Crystal & Symmetry & Case & Method & Remark & Result \\
\hline
gas-phase dissociation SnEt2Cl⁻ → SnEtCl⁻ + C2H5 & - & - & ωB97M-V//ωB97X-D3(BJ) & not checked against measurements & ΔE$_{diss}$(0 K) 2.31 eV \\
amorphous SiOCN network in which 11% of the atoms are hydrogen (simulation cell Si$_{40}$O$_{40}$N$_{18}$C$_{10}$H$_{14}$) & - & one HF molecule, most favorable site in one cell, center to nearest glass atom 1.73 Å before insertion, shortest contact after insertion 1.68 Å for H–N & PBE0-D3(BJ) on r²SCAN+rVV10 geometries & not checked against measurements; the glass is a bond-switching model; for the intact gas, which may also react with the glass & gas insertion energy E$_{ins}$ (w.r.t. the free gas, negative for binding) -0.56 eV \\
anatase TiO2 with 1 Be for Ti and 2 Ta for Ti in 16 formula units & - & lowest arrangement found, stress-free, space group P1, the ideal anatase cell's axes a ≤ b, single domain at 0 K and fixed strain & DFT-PBEsol & the same calculation in r2SCAN+rVV10 missed its lab check; the cell is polar, so this may be a frozen ferroelectric's response & avg. static dielectric constant κ 50.0; static dielectric constant ε$_{0}$ in the a direction 56.6; static relative permittivity along the b axis 67.6; zero-frequency relative permittivity for E ∥ c 25.8 \\
ZrHfO$_{4}$ & No. 7 & pair made of Al incorporated on the Hf sublattice and H at an interstitial site, polar orthorhombic polymorph, Hf/Zr ordered in alternate (001) layers, net charge -2, local symmetry C1 & DFT-r2SCAN & - & length of the H–Zr bond at the defect center in a supercell of 96 lattice sites with single-k-point sampling 1.970 angstrom; total spin magnetic moment 0 μB \\
bare W(110) & - & surface W atom (bonded to 10 W, and to F of the adsorbate; level with the adsorbate-free surface's top heavy atom) beside intact adsorbed hexafluoroacetylacetone (enol), coverage 0.88 per nm² & r²SCAN ΔSCF on r²SCAN+rVV10 geometries & its lab check passed, but had no case like this & binding energy of the W 4f7/2 photoemission line (zero at the Fermi level, calibrated using one measured line) 31.24 eV; ΔBE(W 4f7/2) vs. the substrate peak -0.15 eV; W 4f7/2 XPS shift due to initial-state effects, measured from the substrate's own peak 0.02 eV; W 4f7/2 XPS shift due to final-state effects, measured from the substrate's own peak -0.17 eV \\
SrTiO$_{3}$ crystallized in a perovskite lattice & - & (110) epitaxy on SrMoO$_{3}$, misfit fully accommodated elastically, film symmetry P1 & r²SCAN+rVV10 & not checked against measurements; its symmetry isn't settled & fraction of O character at the top of the valence band 0.98; Ti character of the CBM 0.92; O character of the CBM 0.05 \\
GeSi$_{3}$ & No. 115 & Pt incorporated on the Si sublattice, ordered alloy, Wyckoff position 1c coordinated by 4 Si atoms at 2.36 Å on average & r²SCAN with HSE06 band edges & spin-orbit coupling matters here, and is left out; less sure for a partly filled d or f shell; this method missed its lab check & trap level E$_{t}$ − E$_{v}$ (+/0) 0.33 eV; trap depth E$_{c}$ − E$_{t}$ (+/0) 0.59 eV; trap level E$_{t}$ − E$_{v}$ (0/−) 0.72 eV; trap depth E$_{c}$ − E$_{t}$ (0/−) 0.21 eV \\
B2 PdCa & - & relaxed using the r2SCAN functional & LAK & - & resistivity–mean free path product, constant-λ approximation 16.4 ×10⁻¹⁶ Ω m² \\
amorphous Ta$_{2}$O$_{5}$ with 4.7 OH/nm² & - & reaction O-H* + Ti(OiPr)4 → O-Ti(OiPr)3* + iPrOH (first ligand exchange), 1.27 nm² simulation cell & HSE06-D3(BJ)//r²SCAN+rVV10 & not checked against measurements; one patch of a glass that a learned potential made & binding energy before reaction (negative if bound) -2.36 eV; reaction energy from separated reactants to separated products -1.21 eV; reaction energy from separated reactants to separated products, best site found -1.70 eV; reaction energy ΔE, separated reactants → adsorbed products (before desorption) -2.12 eV; desorption energy of the gas-phase product 0.91 eV \\
Al(CH$_{3}$) adsorbed on Al/Rh-terminated RhAl(110) & - & periodic surface cell of 1.01 square nanometres & rev-vdW-DF2 & not checked against measurements; at best metastable in rev-vdW-DF2 & integral formation energy per adsorbate at 9.9 nm⁻², Al(s)/CH$_{4}$(g)/H$_{2}$(g) references -0.19 eV \\
non-crystalline In–Ga–Zn oxide with [In]:[Ga]:[Zn] = 3:1:2 & - & O atom (bonded to 1 In and 2 Zn at 1.90 to 2.16 Å), non-defective cell, melt-quench realization 4 & DFT-r2SCAN & such values missed their lab check; a learned potential made the glass & ¹⁷O QCC (C_Q) 3.06 MHz; quadrupolar asymmetry parameter η$_{Q}$ 0.30 \\
N dopant on the O site at the 180° (100) domain wall in orthorhombic Pca2_1 HfO$_{2}$ & - & tetragonal order retained and polar layers in registry across the DW, defect charge -1, site (0.25, 0.25, 0.25) of the nonpolar reference cell, O site coordination 4, 1 defect/51 Å² of DW, DW propagation by intra-tetrahedral O displacement & r²SCAN on r²SCAN+rVV10 geometries & not checked against measurements; the fixed cell favours places midway through a step; depends on the cell's width; uncorrected for its images' field, which can attract the wall & energy barrier for the domain wall to step through the defect in the easier direction 0.359 eV; barrier to the wall stepping through the defect in the less favorable direction 0.363 eV; overall energy barrier for the domain wall to pass the defect, easier direction 0.414 eV; overall energy barrier for the domain wall to pass the defect, harder direction 0.460 eV \\
non-crystalline In–Ga–Zn oxide with [In]:[Ga]:[Zn] = 4:2:3 & - & Zn atom (bonded to 4 O; 3.55 Å from the defect) at interstitial H (charge -1; as H on metal; nearest metals In at 1.9 Å, Ga at 2.0 Å, Ga at 2.1 Å, Ga at 2.8 Å and Zn at 3.4 Å) & LAK on r²SCAN geometries & such values missed their lab check; a learned potential made the glass; usually not the lowest form at this charge & zinc-67 quadrupolar coupling C_Q -25.5 MHz \\
polar o-Hf$_{0.5}$Zr$_{0.5}$O$_{2}$ with 18.8% of the cations replaced by Ti & - & cell relaxed to zero stress, single Hf$_{13}$Zr$_{13}$Ti$_{6}$O$_{64}$ SQS, all units switched together via the tetragonal structure & DFT-PBEsol & not checked against measurements; the tetragonal structure is distorted & transition-state energy for polarization switching, relative to the initial polar state 47.6 meV per formula unit; energy of the switched state referenced to the as-built state, dopants staying on the same sites -1.5 meV per formula unit; half the switched polarization along c 53.2 μC cm⁻² \\
clean α-Al$_{2}$O$_{3}$(0001) surface & - & C atom (bonded to 3 H and C; one of 8 alike) of intact adsorbed Ti(OiPr)4, at a coverage of 0.73/nm² & r²SCAN on r²SCAN+rVV10 geometries & - & Bader atomic charge q(C) in the electronic ground state -0.01 e; Q$_{Bader}$ of C (final state, incl. core-hole charge) -1.11 e; screening electrons gained by the adsorbate with the core hole (Bader count, which overstates charge transfer) 0.13; highest minus lowest initial-state C 1s core-level shift (CLS) among like atoms 0.60 eV \\
amorphous SiO2 with 4.1 Si-CH3 per nm² & - & surface C atom (bonded to 3 H, and to C of the adsorbate; 1.3 Å above the adsorbate-free surface's top heavy atom) beside reacted 3-hexyne (turned into C7H13 (with CH3 from the slab, on Si)), coverage 0.69 per nm² & HSE06 ΔSCF on r²SCAN+rVV10 geometries & its lab check passed, but had no case like this; one small patch, and a learned potential made the glass; other products may be lower & C 1s binding energy (referenced to the vacuum level of the adsorbate-free surface, calibrated to one measured line) 289.75 eV \\
TiSi & No. 62 & freestanding (001) thin film (t = 1.25 nm), film of 20 atomic layers at 300 K, two Si/Ti surface layers, each 1.13 Å from the adjacent Si/Ti layer as cleaved, current flow parallel to [010] & RPBE on rescaled r²SCAN geometries & not checked against measurements & ballistic conductance per unit width 5.62 G₀/nm; area-specific ballistic conductance G$_{bal}$/A 0.345 ×10¹⁵ S/m²; ratio of ballistic conductance per cross-sectional area to that of the bulk 1.37; relative conductivity σ/σ$_{bulk}$ (constant-τ approximation, same τ for both) 0.923 \\
wurtzite GaN & P63mc & Cd on Ga's site next to Si on Ga's site, net spin 1 μB at charge +1 and 0 μB at charge 0 & DFT-r2SCAN & one charge would lose its carrier to a band; depends on the cell's size & mass-weighted lattice relaxation ΔQ between the +1 and 0 charge states 0.58 amu^½ Å; largest single-atom relaxation between charge states +1 and 0 0.02 angstrom \\
non-crystalline In–Ga–Zn oxide with [In]:[Ga]:[Zn] = 2:3:1 & - & O atom (bonded to 1 In, 1 Ga and 1 Zn; 2.86 Å from the defect) at an O vacancy holding two H (charge +2; as one H on metal and a hydroxyl; the missing O was bonded to 2 In, 1 Ga and 1 Zn; nearest metals Ga at 1.8 Å, In at 2.2 Å, Zn at 2.5 Å, In at 2.5 Å and In at 3.6 Å) & DFT-r2SCAN & not checked against measurements; a learned potential made the glass; without the cell's charged background, about 0.2 eV higher per unit of positive charge; with the core hole its sign may differ & initial-state O 1s core-level binding energy shift relative to the O average in the defect-free film 0.24 eV; initial-state oxygen 1s core-electron binding energy minus that of the same atom without the defect 0.22 eV \\
F/AlN(10$\bar{1}$0) with 4.3 F atoms nm⁻² adsorbed on the originally clean surface & - & reaction F(g) → F(surface), in-plane supercell area: 0.93 nm2 & HSE06//r²SCAN+rVV10 & not checked against measurements; a rebuilt layer, which a real surface needn't reach & avg. reaction energy, zero to current coverage -4.89 eV \\
bare (100) face of TiN & - & surface Ti atom (bonded to 5 N, and to Cl of the adsorbate; 0.1 Å below the adsorbate-free surface's top heavy atom; one of 3 alike) beside reacted SiCl4 (split into Cl3Si (on Ti) and Cl (on Ti)), at a coverage of 0.86/nm² & PBEsol ΔSCF on r²SCAN+rVV10 geometries & its lab check passed, but had no case like this; its calibration, in a metal, may not carry over; other products may be lower & binding energy of the Ti 2p3/2 photoemission line (zero at the Fermi level, calibrated using one measured line) 454.95 eV \\
Ni diffusion along the Σ5(310)[001] STGB in fcc Cu & - & - & DFT-PBEsol & the same calculation in r2SCAN missed its lab check & activation energy for diffusion along [001] (including any defect formation energy) 0.76 eV; activation energy for diffusion along [1$\bar{3}$0] (including any defect formation energy) 1.22 eV; activation energy in the easiest direction minus the bulk value -1.62 eV; activation energy in the easiest direction minus the bulk value, plus the segregation energy -1.62 eV \\
surface reaction CH$_{3}$N(CH$_{2}$)CH$_{2}$CN(CH$_{3}$)CH$_{3}$* + O* ⟶ CH$_{3}$N(CH)CH$_{2}$CN(CH$_{3}$)CH$_{3}$* + OH* on the Ni(111) slab & - & - & r²SCAN+rVV10//rev-vdW-DF2 & not checked against measurements & reaction energy E$_{rxn}$, non-interacting separate adsorbates 0.08 eV \\
amorphous In-Ga-Zn oxide (In:Ga:Zn = 1:1:2) & - & hydroxyl's O at interstitial H (charge +1) & r²SCAN with a full core hole & such values missed their lab check; a learned potential made the glass; some sites include a lasting rearrangement of the glass & O K-edge XANES onset at 0.25 Mb (mean of the 3 sites with 1 In and 2 Zn nearest neighbours, broadened by 1 eV, energy scale aligned to the measured ZnO peak) 533.68 eV; O K-edge NEXAFS centroid position (528 to 548 eV, broadened by 1 eV, energy axis calibrated on the experimental ZnO peak, mean of 16 absorbing sites) 539.32 eV; center of gravity of the O K-edge absorption spectrum between 528 and 548 eV (broadened by 1 eV, calibrated against the measured peak of ZnO, lowest of 16 sites) 539.04 eV; center of gravity of the O K-edge absorption spectrum between 528 and 548 eV (broadened by 1 eV, calibrated against the measured peak of ZnO, highest of 16 sites) 539.70 eV; 1σ of the O K-edge XANES centroid (N = 16 sites) 0.20 eV; centroid of the O K-edge X-ray absorption spectrum from 528 to 548 eV, broadened by 1 eV, aligned to the experimental peak of ZnO and averaged over the 3 O sites coordinated by 1 Ga and 1 Zn 539.39 eV \\
fluorinated hexagonal La2O3(0001), with 15.0 F per nm² & - & surface O atom (bonded to 4 La; 2.3 Å below the surface's top heavy atom) & HSE06 ΔSCF on r²SCAN+rVV10 geometries & its lab check passed, but had no case like this; one of several forms of this termination; the surface is metastable, as it has a lower form; the substrate's O line converged slowly; a little less sure, as it converged slowly & ΔBE(O 1s) vs. the substrate peak 0.19 eV \\
the gas-phase reaction RuCp2 + SiCl(OSiH3)3 → RuCpCl + Si(OSiH3)3(cyclo[CHCHCHCHCH]) & - & second reactant: a molecular model of a chloride; surface modeled: silica & PW6B95-D3(BJ)//ωB97X-D3(BJ) & not checked against measurements; the saddle lies below the separated products & Δ‡H at 298 K (singlet PES, referenced to separated reactants) 205.8 kJ/mol \\
a-Si$_{3}$N$_{4}$ with 4.3 NH$_{2}$/nm² and 4.3 NH/nm² & - & reaction N-H* + HfCp2Cl2 → N-Hf(C5H5)2Cl* + HCl (HfCp2Cl2 = dichlorobis(cyclopentadienyl)hafnium) at a full inhibitor layer of acetic acid (bound by AcOH + NH2* → C2H3O2* + NH3; 4.3 per nm²), 1.16 nm² periodic slab model & rev-vdW-DF2//r²SCAN+rVV10 & not checked against measurements; a higher saddle may lie on the way; a spectator ligand has slipped on or left its metal; its edge-sharing tetrahedra may be unusually reactive; one patch of a glass that a learned potential made; the slab has a lower form & transition-state energy relative to the separated reactants 2.93 eV; barrier height measured from the adsorbed state 3.71 eV; inhibitor-induced shift in transition-state energy (inhibited minus uninhibited surface, each at its best site) 2.87 eV \\
Ir adatom on free-standing graphene with a hexavacancy (one six-membered ring missing) whose 6 rim atoms are replaced by O & - & relaxed adsorption geometry & r²SCAN+rVV10 & - & Bader partial charge of iridium 0.04 e; Ir magnetic moment (Hirshfeld) 0.98 μB; total magnetic moment 1 μB; d$_{min}$(Ir–C) 2.00 angstrom \\
AlOs & No. 221 & Al excess of 0.2 at.% & r²SCAN + dilute-defect thermodynamics & this method missed its lab check on diffusion in compounds; a lower path may exist; uses lower magnetic states in which it wasn't relaxed & apparent diffusion activation energy at 300 °C, Os antisite–vacancy complex mechanism, formation plus migration 7.12 eV; Q$_{2V}$,eff at 300 °C (E$_{f}$,2V + E$_{m}$,2V) 6.12 eV; Q$_{eff}$ (300 °C, Al interstitial, formation + migration) 5.72 eV \\
aqueous-phase Ge–Ge cleavage reaction of GeHF$_{2}$-GeH$_{3}$ (a cluster model for Ge) with HF & - & 3 added explicit waters, c(etchant) = 1 mol/L, along the associative path & PBE0-D3(BJ)/SMD//B3LYP-D4 & this method missed its lab check; in ωB97M-V/SMD it lies below a neighboring minimum, so is no barrier from that side & activation free energy ΔG‡ from the isolated reactants to TS1 at 25 °C (H transfer with formation of the Ge-F bond) 27.2 kJ/mol; G$_{rel}$ of the 3rd TS (H transfer, T = 25 °C, zero at separated reactants) 152.0 kJ/mol \\
Ga$_{2}$Mg$_{5}$ & No. 72 & DFT-r2SCAN optimised structure, c$_{0}$ < a$_{0}$ < b$_{0}$ & HSE06 + Boltzmann transport with a constant mean free path & the same calculation in r2SCAN missed its lab check; the mean Hall coefficient's sign depends on the scattering that is assumed & n$_{H}$(295 K) from the magnitude of the mean Hall coefficient 109 ×10²² cm⁻³; Hall mobility per nanometre of carrier mean free path (T = 295 K) 0.0360 cm²/Vs \\
decomposition CH$_{3}$N(CH)CH$_{3}$* → CH$_{3}$N(CH)CH$_{2}$* + H* over Ni-terminated δ-Ni$_{2}$Si(100), indexed with b < a < c & - & - & RPBE//rev-vdW-DF2 & not checked against measurements & reaction energy E$_{rxn}$, non-interacting separate adsorbates 0.37 eV \\